Simulation summary

FeAs in I41md by rev-vdW-DF2 → reflectance at 589 nm 47.16 %, refractive index at 589 nm 2.802, extinction coefficient at 589 nm 2.599, refractive index at 193 nm 1.183, extinction coefficient at 193 nm 2.772
C₈H₂Cl₄O₄ in C2/m, at p = 6 GPa by rVV10 → volume 11.6 Å³ per atom
InB3NP3 in Pm by BEEF-vdW (remark: doubtful: the result may have an error that comes from the set-up or the analysis) → reflectance at 589 nm 32.70 %, refractive index at 589 nm 2.637, extinction coefficient at 589 nm 1.563
As9Se4S2 in P-1 by BEEF-vdW → density of states within about 0.4 eV of the Fermi level 0.325 states/eV per atom
CdAl4SbAs3Se in Pm, +1.5% biaxial strain in the (100) plane by HSE06 → volume 25.6 Å³ per atom
Ir₃Rh in I4/mmm by r2SCAN → density of states within about 0.2 eV of the Fermi level 0.984 states/eV per atom, mean Fermi velocity 5.678 10⁵ m/s
Ti₂IrPtNi₂Al₂ in P-4m2 by SOGGA → density of states within about 0.2 eV of the Fermi level 0.824 states/eV per atom
Bi₄Te₃S₃ in Cm by LDA (remark: doubtful: it includes the strain energy of another functional's geometry) → formation energy -0.30 eV per atom
C4H12F4O2Te2Sn2 in P-1 by vdW-DF3-opt1 → hole mass (harmonic mean over directions) 3.515 m_e
HgCu₅ in P-62m by HISS → density of states within about 0.2 eV of the Fermi level 0.213 states/eV per atom
BaMgAg₂As₂O₈ in P-3 by LDA → theoretical smallest direct gap 2.179 eV
HfPo in F-43m by HSE06 → density of states within about 0.2 eV of the Fermi level 1.643 states/eV per atom
BaSrAl4O8 in P-31m by SevenNet-l3i5 (machine-learned potential) → elastic constant C44 41.17 GPa, Poisson's ratio (Hill average) 0.284, longitudinal speed of sound in a polycrystal 6.295 km/s, transverse speed of sound in a polycrystal 3.455 km/s, elastic Debye temperature 475.7 K
Ba₂IrN₆ in Fm-3m by MACE-MPA-0 (machine-learned potential) → lowest optical phonon at the zone centre (negative if imaginary) -263.6 cm⁻¹
CO2 in P42/mnm, at 0.5 GPa by PET-MAD-S 1.6+D3(BJ) (machine-learned potential) → lowest optical phonon at the zone centre (negative if imaginary) 108.1 cm⁻¹
AsP in C2/m, at 0.5 GPa by PBEsol → density of states within about 0.2 eV of the Fermi level 0.248 states/eV per atom, mean Fermi velocity 8.392 10⁵ m/s